Simulation summary

Calculations on the (100) RbAg2Cl3 surface (Immm) (8.5 Å thick film) with HSEsol yield an electron affinity χ of 3.18 eV. Calculations on the (100) SrO3 surface (Aea2) (17.6 Å thick film) with r²SCAN yield a surface energy per unit area of 0.55 J/m2. Calculations on a Sb atom occupying a Te lattice site (Sb_Te) (site 3 of 3) in Mo2V2S5Te3 (Cm) (1 out of 6) with rVV10 yield a substitutional energy of 0.42 eV. Calculations on a neutral Si-site vacancy (VSi) in CaIrCoSi2 (I-4m2) (25 atoms per supercell) with HSE06 yield an average DOS within approximately ±0.4 eV of the Fermi level of 0.360 states/eV per atom. With MACE-MPA-0 (machine-learned potential), we obtain for PbCd2HgSe4 (I-42m) a bulk modulus K of 34 GPa. Calculations on the (11-20) surface of MgSnF6 (R-3) (8.0 Å film) with GGA-PBEsol yield an electron affinity χ of 4.78 eV. Calculations on the (11-20) RbIrTe2 surface (R-3m) (4.1 Å thick film) with r²SCAN yield a surface energy per unit area of 0.47 J/m2. Calculations on the (001) AgAl surface (P21/m) (6.6 Å thick film) with r2SCAN+D3(BJ)-ATM+SOC (remark: doubtful) yield an average DOS within approximately ±0.2 eV of the Fermi level of 0.234 states/eV per atom. Calculations on the (001) Y3Sc2 surface (C2/c) (12.4 Å thick film) with GGA-PBEsol yield a surface energy per unit area of 1.30 J/m2. With PET-OMAD-S (machine-learned potential), we obtain for Ir2Sn3 (C2/c) a ΔE_f of -0.25 eV/atom. Calculations on the (001) Ru2Rh3Pt4 surface (C2/m) (11.6 Å thick film) with mBEEF yield an E_vac − E_F of 5.48 eV. With r²SCAN, we obtain for the (110) Sc5In4Ga surface (P4/mmm) (9.0 Å thick film) a surface energy per unit area of 1.05 J/m2. Calculations on a Zn atom occupying a Pd lattice site (ZnPd) (next to 12 Pd) in CoPd3 (P4/mmm) (1 out of 24) with GGA-PBEsol yield an a of 2.693 Å, a lattice parameter c of 7.507 Å, a mean dopant-site bond length (CN = 12) of 2.731 Å and a relative change in volume per atom of -0.271 %. Calculations on Ag3AuGa3 (Amm2) with r²SCAN yield an average DOS within approximately ±0.4 eV of the Fermi level of 0.331 states/eV per atom. With r²SCAN, we obtain for Rh6CuAg7 (Amm2) a net spin moment of 0.08 μB/atom. Calculations on a neutral Ga-site vacancy (VGa) in CoGa4Al (I4/mcm) (24-site supercell, all Δμ = 0 relative to the elemental phases) with MACE-MPA-0 (machine-learned potential) yield an E_form of 0.73 eV. With HSE06, we obtain for the (100) In2STe2 surface (Imm2) (6.5 Å thick film) an ionization potential of 6.17 eV. Calculations on Lu6IrTe2 (P-62m) with MACE-MPA-0 (machine-learned potential) (remark: doubtful: the cell is unstable against strain in DFT) yield an arithmetic mean of the Voigt and Reuss shear moduli of 27.24 GPa, a VRH Young's modulus of 73.03 GPa, a C11 of 102.5 GPa, a C12 of 64.58 GPa, a C13 of 60.36 GPa and a C33 of 111.0 GPa. With LDA, we obtain for Zr2TiN3 (P-62c) an average DOS within approximately ±0.4 eV of the Fermi level of 0.584 states/eV per atom. With r2SCAN+D3(BJ)-ATM, we obtain for a Hg atom occupying a Ga lattice site (HgGa) (site 2 of 3) in In5Ga3Se5S3 (P3m1) (Hg doping level: 11.1%) (remark: doubtful) a net μ_spin per cell of 0.125 μB and a max. atomic spin moment m_s of 0.011 μB. With WC, we obtain for the (001) ScSi surface (Pnma) (5.3 Å thick film) an E_vac − E_F of 3.71 eV. Calculations on a neutral native Ag interstitial (Ag_i) in AgNCO (Cmcm) (32 atoms per supercell) with r2SCAN+D3(BJ) yield a maximum atomic displacement in the host lattice of 1.477 Å. With GGA-PBEsol, we obtain for a neutral In-site vacancy (VIn) in InAlAsSb (Pmn21) (32 atoms per supercell) a calculated largest energy gap near the Fermi level of 0.444 eV and a calculated electronic gap between occupied and empty levels of 0.000 eV. With rev-vdW-DF2, we obtain for La3RhAl3Sn2 (P31m) an average DOS within approximately ±0.4 eV of the Fermi level of 0.468 states/eV per atom.